baddeleyite-type hafnium oxide, (Nb_Hf–Ba_Hf) defect complex, charge -2, spin 1/2, about C1 symmetry, nucleus: O with 1 Nb at 2.06 Å and 2 Hf at 2.07 to 2.13 Å, 2.06 Å from the atom with the most spin; r2SCAN on HSE06 geometries (remark: in a test radical the isotropic part was over 25% off the all-electron value); isotropic ¹⁷O hyperfine coupling a: -0.90 MHz; axial ¹⁷O hyperfine coupling b (A∥ = a + 2b): -3.58 MHz
alpha-alumina, (O_i–La_Al) defect complex, charge +2, spin 1, about C1 symmetry, nucleus: O with 3 Al at 1.88 to 2.01 Å and 1 O at 2.10 Å, with the most spin; DFT-HSE06; isotropic ¹⁷O hyperfine coupling a: -29.7 MHz; axial ¹⁷O hyperfine coupling b (A∥ = a + 2b): -46.6 MHz; quadrupole coupling eQVzz/h of ¹⁷O: -9.47 MHz; field-gradient asymmetry η: 0.35; net spin on the atom (in its Voronoi cell): 0.569 electrons; net s spin on the atom (in its PAW sphere): 0.011 electrons
baddeleyite (zirconia), (F_i–Ga_Zr) defect complex, charge -1, spin 1/2, about C1 symmetry, nucleus: O with 3 Zr at 2.06 to 2.14 Å, 2.49 Å from the atom with the most spin; PBEsol on HSE06 geometries (remark: this charge is never the stable one); isotropic ¹⁷O hyperfine coupling a: -5.02 MHz; axial ¹⁷O hyperfine coupling b (A∥ = a + 2b): -8.38 MHz; quadrupole coupling eQVzz/h of ¹⁷O: -0.75 MHz; net spin on the atom (in its Voronoi cell): 0.051 electrons
HfZrO4 (HZO) (Pc), (V_O–Sc_Hf) defect complex, polar orthorhombic phase, Hf and Zr in alternate (001) planes, charge +2, spin 1/2, on the O site with 2 Hf and 1 Zr at a mean 2.11 Å, about C1 symmetry, nucleus: O with 2 Zr at 2.17 to 2.27 Å and 1 Sc at 2.24 Å, with the most spin; PBEsol on HSE06 geometries; isotropic ¹⁷O hyperfine coupling a: -22.9 MHz; axial ¹⁷O hyperfine coupling b (A∥ = a + 2b): -82.5 MHz; quadrupole coupling eQVzz/h of ¹⁷O: -8.26 MHz; net spin on the atom (in its Voronoi cell): 0.556 electrons